{"compound": "bare C54-TiSi2(001)", "system": "reaction Ru(chd)(CO)3 → Ru(CO)3* + chd* (with further changes of bonds; Ru(chd)(CO)3 = tricarbonyl(1,3-cyclohexadiene)ruthenium), 1.57 nm² cell", "method": "r²SCAN+rVV10", "remark": "this method missed its lab check on barriers; a lower path may exist; includes a rearrangement of the surface; other bonds change too; the adsorbed molecule has a nearly broken bond; the slab has a lower form", "reaction barrier from the adsorbed state [eV]": 0.73}
{"compound": "Si(110), with one H on each top Si atom", "system": "reaction AsH3 → AsH2* + H* (opening one of the surface's Si-Si bonds), 1.25 nm² cell", "method": "ωB97M-V//r²SCAN+rVV10", "remark": "r2SCAN+rVV10 missed its lab check on barriers", "reaction barrier from the adsorbed state [eV]": 2.29, "ΔE_TS (vs. separated reactants) [eV]": 2.10}
{"compound": "bare (0001) face of cobalt", "system": "reaction WF6 → WF5* + F*, slab cell with a surface area of 0.84 nm²", "method": "r²SCAN+rVV10", "remark": "this method missed its lab check on barriers; a higher saddle may lie on the way", "reaction barrier from the adsorbed state [eV]": 0.09, "ΔE_TS (vs. separated reactants) [eV]": -0.73}
{"compound": "clean Ge-terminated Si(001)-(2×1)", "system": "reaction Sn (second layer) + Ge (top layer) → Sn (top layer) + Ge (second layer) (direct exchange between the top two layers; the two bonded atoms swap places directly, with no adatom or vacancy to help), lateral cell area of 2.36 nm²", "method": "r²SCAN+rVV10", "remark": "not checked against measurements; a bare dimer is flat rather than buckled in some state", "activation energy barrier (E_a) [eV]": 1.20, "activation energy for the back reaction [eV]": 1.47, "max(E_j − E_i) over all states i and later states j of the reaction path [eV]": 1.20}
{"compound": "amorphous SiO2 with 4.1 OH per nm²", "system": "reaction O-H* + (O)2SiH(NMe2)* → (O)3SiH* + HNMe2 (later ligand exchange; following O-H* + SiH(NMe2)3 → O-SiH(NMe2)2* + HNMe2 and then O-H* + O-SiH(NMe2)2* → (O)2SiH(NMe2)* + HNMe2; the grafted Si is bonded to two O of the surface), 1.45 nm² cell", "method": "r²SCAN+rVV10", "remark": "this method missed its lab check on barriers; may be largely strain; one patch of a glass that a learned potential made", "activation energy barrier (E_a) [eV]": 0.62, "reverse barrier from the adsorbed products [eV]": 0.42, "energetic span δE, max(E_j − E_i) with state j after state i, desorption included [eV]": 1.78}
{"compound": "H-covered In₀.₅Ga₀.₅P(001)-2×2", "system": "reaction SiH4(g) + H* → SiH3* + H2(g) (exchange with a surface group; the molecule's H atom bonds to the surface group's H atom, and the rest of the molecule stays on the surface) at a surface P atom, 1.28 nm² periodic cell with one H atom on every dimer", "method": "ωB97M-V//r²SCAN+rVV10", "remark": "not checked against measurements; one random arrangement of the alloy", "energy barrier measured from the adsorbed state [eV]": 2.05, "relative energy of the transition state (zero = separated reactants) [eV]": 1.71, "reverse barrier from the adsorbed products [eV]": 1.54, "energetic span δE, max(E_j − E_i) with state j after state i, desorption included [eV]": 2.05}
{"compound": "clean, fully strained Si₀.₇₅Ge₀.₂₅(001)-2×1, lattice-matched in plane to Si (strain −1.0%)", "system": "reaction GeH4(g) → GeH3* + H* (dissociative adsorption) at the two atoms of one dimer (bare Ge and bare Ge), lateral cell area of 2.36 nm²", "method": "HSE06-D3(BJ)//r²SCAN+rVV10", "remark": "r2SCAN+rVV10 missed its lab check on barriers; one random arrangement of the alloy", "energy barrier measured from the adsorbed state [eV]": 0.74, "relative energy of the transition state (zero = separated reactants) [eV]": 0.20, "activation energy for the back reaction [eV]": 2.01, "max(E_j − E_i) over all states i and later states j of the reaction path [eV]": 0.74}
{"compound": "otherwise H-covered 4H-SiC(0001)", "system": "reaction SiH3Cl(g) → SiH3* + Cl* (dissociative adsorption) at two neighbouring top atoms (bare Si and bare Si), lateral cell area of 0.98 nm²", "method": "RPBE//r²SCAN+rVV10", "remark": "r2SCAN+rVV10 missed its lab check on barriers; a spin crossing wasn't calculated; its electronic state is in doubt", "energy barrier measured from the adsorbed state [eV]": 0.27, "relative energy of the transition state (zero = separated reactants) [eV]": 0.43, "activation energy for the back reaction [eV]": 2.68, "max(E_j − E_i) over all states i and later states j of the reaction path [eV]": 0.43}
{"compound": "otherwise H-terminated Si(001)-(2×1)", "system": "reaction SiH3Cl(g) → SiH2Cl* + H* (dissociative adsorption; SiH2Cl goes to the Ge atom and H to the Si atom) at the two atoms of one dimer (bare Si and bare Ge), lateral cell area of 2.36 nm²", "method": "HSE06-D3(BJ)//r²SCAN+rVV10", "remark": "r2SCAN+rVV10 missed its lab check on barriers", "energy barrier measured from the adsorbed state [eV]": 0.19, "relative energy of the transition state (zero = separated reactants) [eV]": -0.38, "activation energy for the back reaction [eV]": 1.91}
{"compound": "amorphous Si:H at 10 at.% H concentration (cell composition H₁₂Si₁₀₈)", "system": "reaction Si-Si + H2 → Si-H + H-Si of one molecule with one Si-Si bond, at one 2.43 Å bond picked for a low product, with the attacked Si bonded to 4 Si, and the leaving Si to 4 Si at angles of 62°, 91° and 119° to the bond", "method": "rev-vdW-DF2 on r²SCAN+rVV10 geometries", "remark": "barely checked against measurements; a learned potential made the glass; probably about 0.2 eV too low, to judge by coupled cluster on molecules; the highest of 2 saddles; a higher saddle may lie on the way", "E_a (from the molecule's lowest state next to the bond) [eV]": 1.02}
{"compound": "hydroxylated (001) surface of anatase TiO₂, bearing 4.7 terminal OH groups per square nanometre", "system": "reaction O-H* + InMe3 → O-InMe2* + CH4 (first ligand exchange), lateral cell area of 1.28 nm²", "method": "r²SCAN+rVV10", "remark": "this method missed its lab check on barriers", "energy barrier measured from the adsorbed state [eV]": 0.37, "relative energy of the transition state (zero = separated reactants) [eV]": -0.60}
{"compound": "bare (0001) face of ruthenium", "system": "reaction H2 → H* + H*, slab cell with a surface area of 1.01 nm²", "method": "rev-vdW-DF2//r²SCAN+rVV10", "remark": "r2SCAN+rVV10 missed its lab check on barriers; the adsorbed molecule has a nearly broken bond", "reaction barrier from the adsorbed state [eV]": 0.03}
{"compound": "H-covered Ge(111)", "system": "reaction Si2H6(g) + H* → SiH3* + SiH4(g) (exchange with a surface group; the molecule's Si atom gives one of its own H atoms to the leaving group, and takes the surface's) at a surface Ge atom, 1.25 nm² cell", "method": "r²SCAN+rVV10", "remark": "not checked against measurements; a higher saddle may lie on the way", "energy barrier measured from the adsorbed state [eV]": 1.73, "relative energy of the transition state (zero = separated reactants) [eV]": 1.54, "reverse barrier from the adsorbed products [eV]": 2.10, "energetic span δE, max(E_j − E_i) with state j after state i, desorption included [eV]": 1.73}
{"compound": "bare (110) face of tungsten", "system": "reaction HfI4 → HfI3* + I*, slab cell with a surface area of 1.13 nm²", "method": "optB88-vdW//r²SCAN+rVV10", "remark": "r2SCAN+rVV10 missed its lab check on barriers", "reaction barrier from the adsorbed state [eV]": 0.17, "ΔE_TS (vs. separated reactants) [eV]": -4.47}
{"compound": "model ruthenium native oxide, disordered RuO₂ on Ru(0001), OH density 3.8 per nm²", "system": "reaction HfCl4 → HfCl3* + Cl*, slab cell with a surface area of 1.57 nm²", "method": "optB88-vdW//r²SCAN+rVV10", "remark": "r2SCAN+rVV10 missed its lab check on barriers; from a constrained structure, not a true saddle; includes a change of the surface's moments; its electronic state is in doubt; one patch of a glass that a learned potential made", "reaction barrier from the adsorbed state [eV]": 0.05}
{"compound": "TiN(111) + 1 ML O (next-layer N sites) + 1/3 ML H (on O)", "system": "reaction O-H* + HfCp2Me2 → O-Hf(C5H5)2Me* + CH4 (HfCp2Me2 = bis(cyclopentadienyl)dimethylhafnium), slab cell with a surface area of 0.93 nm²", "method": "optB88-vdW//r²SCAN+rVV10", "remark": "r2SCAN+rVV10 missed its lab check on barriers; a higher saddle may lie on the way", "reaction barrier from the adsorbed state [eV]": 0.80, "ΔE_TS (vs. separated reactants) [eV]": -0.29}